Computed values

| Compound | Symmetry | Case | Method | Remark | Result |
|---|---|---|---|---|---|
| α-aluminum(III) oxide | - | Ta(Al) center, neutral defect with 2 unpaired electrons | HSE06 | the force constants are rough | stretching force constant between Ta and O (the nearest O) 13.8 eV/Å²; stretching force constant between Ta and O (the 2nd nearest O) 14.7 eV/Å²; stretching force constant between Ta and O (the 3rd nearest O) 12.1 eV/Å²; stretching force constant between Ta and O (the 4th nearest O) 8.9 eV/Å²; stretching force constant between Ta and O (the 5th nearest O) 8.0 eV/Å²; stretching force constant between Ta and O (the 6th nearest O) 11.1 eV/Å² |
| unsupported 6-cation-layer HfO2 (010) slab cleaved from the centrosymmetric orthorhombic Pbcn phase | - | reference cell for hkl: 4.9 × 5.7 × 5.2 Å, adsorbate loading per face: 2 H2O per 25 Å² | r2SCAN+rVV10 | not checked against measurements; it may have no barrier to the lower form; sensitive to the arrangement of H; only metastable | mean bond length of O bound to 2 cations (at the face with the lower vacuum level) 2.00 Å; mean Bader charge of O bound to 2 cations (at the face with the lower vacuum level) -1.29 e; mean bond length of O bound to 3 cations (at the face with the lower vacuum level) 2.10 Å; mean Bader charge of O bound to 3 cations (at the face with the lower vacuum level) -1.34 e; mean bond length of OH bound to 1 cation (at the face with the lower vacuum level) 2.07 Å; mean Bader charge of OH bound to 1 cation (at the face with the lower vacuum level) -0.68 e |
| gaseous IrH(CH2CHCH2)(CH3)(CO)2 | - | - | ωB97X-D3(BJ) | - | dipole moment 1.95 D |
| HCOOH adsorbed on Mo(110) precovered with 1.1 PhMe per nm² | - | 1.75 nm² of surface per periodic cell | optB88-vdW//rev-vdW-DF2 | the same calculation in rev-vdW-DF2 missed its lab check on clean surfaces | adsorption energy (negative if bound) -1.72 eV |
| niobium subnitride (Nb2N) | P-31m, trigonal | Cr(Nb) center | optB86b-vdW on r2SCAN geometries | - | magnetic moment of Cr 1.52 μB |
| monoclinic ZrO2 | P21/c | Nb on Zr's site next to interstitial O, charge 0, spin 1/2, about C1 symmetry, nucleus: Zr with 8 O at 2.05 to 2.38 Å, 2.19 Å from the atom with the most spin | PBEsol on HSE06 geometries | this charge is never the stable one; the isotropic part is numerically unsure by about 3 MHz; the isotropic part lacks core polarization | isotropic ⁹¹Zr hyperfine coupling a 10.6 MHz |
| amorphous In-Ga-Zn oxide (In:Ga:Zn = 3:2:1) | - | O atom (bonded to 2 In and 1 Ga; 3.14 Å from the defect) at an O vacancy with one H 2.8 Å away (charge -1; as H on metal; the missing O was bonded to 4 In; the metals nearest to the vacant site are In at 1.7 Å, In at 2.0 Å, In at 2.2 Å, In at 2.4 Å and Ga at 3.4 Å) | LAK on r2SCAN geometries | such values missed their lab check; a learned potential made the glass; it may ionize in a larger cell; metals trap two of the electrons, and in HSE06 such forms are almost never as stable as charge +1 | quadrupole coupling C_Q of ¹⁷O 4.43 MHz |
| tetragonal rutile tin(IV) oxide | - | Nb(Sn)-Al(Sn) complex, charge +1, spin 1/2, about Cs symmetry, nucleus: Sn with 6 O at 2.07 to 2.08 Å, 4.61 Å from the atom with the most spin | HSE06 | - | net spin on the atom (in its Voronoi cell) -0.001 electrons |
| wurtzite aluminium nitride | P6_3mc, hexagonal | Ca(Al)-C(N) complex, minimum-energy configuration at every charge state | DD-r2SCAN | not checked against measurements | relaxation volume (charge 0) 14.7 Å³; slope of the formation energy with tensile biaxial strain in the (001) plane (charge 0) -335 meV/%; slope of the formation energy with tensile strain under uniaxial stress along [100] (charge 0, minimum over orientations) -152 meV/%; slope of the formation energy with tensile strain under uniaxial stress along [100] (charge 0, maximum over orientations) -103 meV/% |
| indium gallium zinc oxide (InGaZnO4) | P2/m, monoclinic | V(In)-Al(Zn) complex, ordered-cation cell, In site, coordination number 6 (O), d_avg = 2.19 Å, M = 1 μB (q = -1), M = 0 μB (q = -2) | DD-r2SCAN | - | mass-weighted displacement ΔQ between the charge states (-1/-2) 3.04 amu^½ Å; largest displacement of an atom between the charge states (-1/-2) 0.20 Å |
| TS1 structure for attack of H3PO4 on InF2(H2O)-OIn(OH)2(H2O) (a molecular model of In2O3) leading to In–O cleavage in water | - | 3 further explicit waters, etchant at 1 mol/L, a path on which the metal first binds the new group; at this point: In-O forms | B3LYP-D4/C-PCM | - | In-O distance (bond to the leaving group) 2.105 Å; magnitude of the imaginary frequency 76 cm-1; In-O distance (forming bond) 2.921 Å; angle between the forming bond and the bond to the leaving group 80 degrees |
| quartz (silicon(IV) oxide) | P3_221, trigonal | Ge(Si)-Ga(Si) complex, charge 0, spin 1/2, about C1 symmetry, nucleus: Si with 4 O at 1.59 to 1.62 Å, 3.52 Å from the atom with the most spin | PBEsol on HSE06 geometries | HSE06, which gave the structure, may spread the hole too far | net spin on the atom (in its Voronoi cell) -0.001 electrons |
| W(NtBu)2(NMe2)2 adsorbed on Si0.5Ge0.5(100), with OH on each dimer's Si and H on its Ge, on alternate sides of the row | - | coverage 0.41 × 10¹⁴ cm⁻², molecular state | r2SCAN+rVV10 | one random arrangement of the alloy | shortest hydrogen bond (O-H···N, from the surface's H to the acceptor) 1.88 Å; largest change in W-N bond length on adsorption 0.032 Å; largest change in C-N bond length on adsorption 0.011 Å |
| As2Se3 (amorphous) | - | reaction Se-Se + H2 → Se-H + H-Se of one molecule with one Se-Se bond, at one typical 2.36 Å bond, attacked Se bonded to 1 Se and 1 As, leaving Se bonded to 1 Se and 1 As at 108° to the bond | rev-vdW-DF2 on r2SCAN+rVV10 geometries | not checked against measurements; a learned potential made the glass | energy of the molecule beside the bond before it reacts (relative to the free gas and the empty glass) 0.58 eV |
| charge-compensated Y/Gd co-doped polar orthorhombic HfO2 (Pca2_1) with Y on 6.25% and Gd on 6.25% of cation sites and vacancies on 3.12% of O sites | - | stress-free, one Hf28Y2Gd2O62 SQS, homogeneous ferroelectric reversal, oxygen shifting across the cation planes via the Pbcm phase | r2SCAN | the same calculation in r2SCAN+rVV10 missed its lab check; real films switch at far lower fields | intrinsic coercive field from the path's steepest slope (forward) 23.7 MV/cm; intrinsic coercive field from the path's steepest slope (backward) 30.6 MV/cm |
| the first transition state in the aqueous cleavage of the In-As bond of In(OH)2(H2O)-AsH2 (a cluster model of InAs) by water | - | 1 further explicit water, in pure water, hydrolysis; at this point: 3 H transfers | ωB97M-V/SMD//B3LYP-D4 | - | In-As Wiberg bond order (bond to the leaving group) 0.73; intrinsic atomic orbital charge on the central In 1.41 e; intrinsic atomic orbital charge on the leaving As 0.04 e |
| H-terminated GaN(0001) apart from the reaction site | - | reaction H2O(g) + CH3* → OH* + CH4(g) (exchange with a surface group; the molecule's H atom bonds to the surface group's C atom, and the rest of the molecule stays on the surface) at a surface Ga atom, H on 3 of every 4 surface atoms, including a neighbouring Ga, 1.05 nm² slab cell | r2SCAN+rVV10 | not checked against measurements | adsorption energy before reaction (negative if bound) -1.41 eV; reaction energy (from the separated reactants to the separated products) -0.64 eV; reaction energy (from the separated reactants to the adsorbed products, before desorption) -1.02 eV; desorption energy of the gaseous product 0.38 eV |
| single niobium adatom on suspended monolayer HfSe2 (1T polytype) without defects | - | in its adsorbed configuration | r2SCAN+rVV10 | this method missed its lab check | distance from the sheet's mid-plane 2.34 Å |
| germanium-I | - | S(Ge)-As(Ge) complex, minimum-energy configuration at every charge state | DD-r2SCAN | - | relaxation volume (charge +1, Fermi level at the valence band top) 5.0 Å³; relaxation volume (charge +1, Fermi level at the conduction band bottom) 12.7 Å³; slope of the formation energy with tensile biaxial strain in the (001) plane (charge +1, Fermi level at the valence band top) -30 meV/%; slope of the formation energy with tensile strain under uniaxial stress along [110] (charge +1, Fermi level at the valence band top, minimum over orientations) -65 meV/%; slope of the formation energy with tensile strain under uniaxial stress along [110] (charge +1, Fermi level at the valence band top, maximum over orientations) 36 meV/% |
| EI fragmentation channel e⁻ + Ta(C2H3)F4 → TaF4 + C2H3⁺ + 2 e⁻ in the gas phase | - | - | CCSD(T)//ωB97X-D3(BJ) | not checked against measurements | thermochemical threshold energy at 0 K 12.01 eV |
| zinc-blende GaAs | F-43m | B on Ga's site next to Ga on As's site, charge -1, spin 1/2, about Cs symmetry, nucleus: Ga with 3 As at 2.46 to 2.52 Å and 1 Ga at 2.52 Å, 2.52 Å from the atom with the most spin, mean of 2 alike | PBEsol on HSE06 geometries | the isotropic part lacks core polarization | isotropic ⁶⁹Ga hyperfine coupling a 421 MHz; axial ⁶⁹Ga hyperfine coupling b (A∥ = a + 2b) 31.2 MHz |
| amorphous In-Ga oxide (In:Ga = 2:1) | - | O atom (bonded to 1 In and 2 Ga; 3.69 Å from the defect) at an O vacancy holding one H (charge +1; as H on metal; the missing O was bonded to 2 In and 1 Ga; nearest metals Ga at 1.9 Å, In at 2.3 Å, In at 2.6 Å, In at 3.2 Å and In at 3.4 Å) | r2SCAN | not checked against measurements; a learned potential made the glass; without the cell's charged background, about 0.2 eV higher per unit of positive charge; with the core hole its sign may differ | initial-state O 1s binding-energy shift (relative to its element's mean in the defect-free film) -0.27 eV; initial-state O 1s binding-energy shift (relative to the same atom without the defect) 0.09 eV |
| the reaction RhCl(CO)2* → RhCl(CO)* + CO* on Si-terminated MnP-type RhSi(011) (axes b < a < c) precovered with 7.6 I per nm² | - | 1.58 nm² cell | optB88-vdW//rev-vdW-DF2 | the same calculation in rev-vdW-DF2 missed its lab check on clean surfaces' barriers; the layer rearranges into a higher form than its reference, and a lower one may exist; it binds differently on the clean surface | energy of the transition state less that on the clean surface, both relative to the gas 2.98 eV |
| a-InGaZnO (In:Ga:Zn = 1:2:1) | - | O atom (bonded to 2 Ga and 1 Zn; 2.80 Å from the defect) at an O vacancy holding two H (charge +2; as one H on metal and a hydroxyl; the missing O was bonded to 2 In, 1 Ga and 1 Zn; nearest metals Zn at 2.0 Å, In at 2.2 Å, In at 2.3 Å, Ga at 2.5 Å and In at 3.4 Å) | HSE06 on r2SCAN geometries | such values missed their lab check; a learned potential made the glass | quadrupole coupling C_Q of ¹⁷O 6.61 MHz |
| copper (Cu) | Fm-3m, cubic | cleavage along a (111) plane doped with In at Cu sites, 1 In per 2 primitive in-plane unit cells (planar density 9.04 × 10¹⁴ cm⁻²), electrically neutral cell, fracture plane between layers initially 2.06 Å apart | r2SCAN+rVV10 on r2SCAN geometries | not checked against measurements | change in the rigid work of separation per In atom (from the pure crystal's) -0.96 eV; peak traction (in rigid separation, estimated at r2SCAN's peak opening) 14.5 GPa; relative change in the peak traction (from the pure crystal's, estimated at r2SCAN's peak opening) -40.0 % |
| tungsten silicide (WSi2) | I4/mmm, tetragonal | phosphorus diffusing interstitially, P kicks out Si and occupies its site en route, parallel to [001], the direction of fastest transport, in 1 bar P2, dilute-solution approximation, ignoring compound precipitation | r2SCAN+rVV10 + harmonic transition-state theory on rescaled r2SCAN geometries and vibrations | not checked against measurements; reaching this path from the most stable site may cost more | log10 of the permeability in atoms/(m s) (100 °C) -73.7; log10 of the permeability in atoms/(m s) (400 °C) -32.7; log10 of the permeability in atoms/(m s) (800 °C) -13.6 |
| the reaction (CH3)2NNH2* → N(CH3)2* + NH2* on Ru(0001) precovered with 1.9 (Cp) per nm² | - | 1.59 nm² cell | harmonic transition-state theory on RPBE//rev-vdW-DF2 | may be too fast, as any rise to the separated fragments isn't counted; the reactant is unbound in this method, so this means little | log10 of the forward rate constant in s⁻¹ (200 °C) 9.2; log10 of the forward rate constant in s⁻¹ (300 °C) 9.9; log10 of the forward rate constant in s⁻¹ (400 °C) 10.4 |
| O vacancy in the vicinity of the a-SiO2/a-La2O3 interface | - | 3.1 Å into the a-La2O3 from interface 1 | HISS | one site in one model; one charge is only metastable; the glass itself may hold the carrier; the same calculation in HSE06 missed its lab check | transition level above valence band of amorphous La2O3 (-1/-2) 5.40 eV |
| monoclinic-phase HfO2(010) between two W(110) electrodes | - | Hf atom (bonded to 5 O at 2.08 to 2.17 Å and 1 W at 3.18 Å; 4.3 Å from the defect's centre; 3.0 Å into the monoclinic HfO2(010) from the electrode's outer plane) at C on O's site (1.4 Å outside the electrode's outer plane) in a stack | PBEsol ΔSCF on r2SCAN geometries | atoms' shifts narrowly missed their lab check; one small model of the interface; atoms move off their sites; a final state screened by an electron from the metal, up to 1 eV under the poorly screened one; the oxide's binding energies are probably too high | difference of the Hf 4f binding energy from that of gaseous HfF4 (the solid's counted from the Fermi level, and the gas's from the vacuum level) -8.72 eV |
| gas-phase conversion of GeCl4 to GeCl3PH2 via protonolysis by PH3 with release of HCl | - | - | transition-state theory with Eckart tunneling on ωB97M-V//ωB97X-D3(BJ) | this method missed its lab check on rates | log10 of the reaction probability per collision (100 °C, high-pressure limit) -25.0; log10 of the reaction probability per collision (200 °C, high-pressure limit) -20.5; log10 of the reaction probability per collision (300 °C, high-pressure limit) -17.5; log10 of the reaction probability per collision (400 °C, high-pressure limit) -15.4 |
| zinc-blende aluminum monophosphide | - | F(i) center, defects of charge -1, ignoring scattering from mobile carriers | HSE06 (partly with r2SCAN force constants) + T-matrix and Boltzmann transport | the same calculation in r2SCAN missed its lab check on dopants that give free carriers; the defect's scattering is probably a little low; rough, as an atom is too loosely held to be harmonic | threshold defect concentration (lowering the lattice thermal conductivity at 300 K by 10%) 4e+18 cm⁻³; threshold defect concentration (lowering the lattice thermal conductivity at 300 K by 50%) 6.1e+19 cm⁻³ |
| gas-phase ligand exchange MoHCp(CO)3 + Al(CH3)3 → MoH(CH3)(CO)3 + Al(CH3)2Cp | - | - | collision-limit rate theory on ωB97M-V//ωB97X-D3(BJ) | not checked against measurements; no saddle was found, and the real rate may be far lower | log10 of an upper bound on the reaction probability per collision (100 °C, high-pressure limit) -34.5; log10 of an upper bound on the reaction probability per collision (200 °C, high-pressure limit) -26.8; log10 of an upper bound on the reaction probability per collision (300 °C, high-pressure limit) -21.8; log10 of an upper bound on the reaction probability per collision (400 °C, high-pressure limit) -18.3 |